First-principles data

crystal & case & method & shortest Pd-Ru distance from the solute [angstrom] & atoms-in-molecules (AIM) charge of the Pd solute atom [e] & Voronoi cell volume of the Pd solute [Å^3] \\
\hline
Pd at the Σ7 (0001) twist grain boundary in hcp Ru & ground-state solute position, one solute per 1.33 nm² of boundary & r²SCAN & 2.50 & -0.28 & 14.7 \\